With LDA, we obtain for a neutral Ga vacancy (next to 1 Ga and 3 Se) in InGa3TeSe3 (P3m1) (under -0.75% of biaxial strain in the (0001) plane (on the ordered crystal's own axes), 32-atom cell) (remark: doubtful) a net spin magnetization integrated over the cell of 0.322 Bohr magnetons and a maximum atom-resolved spin moment of 0.113 Bohr magnetons.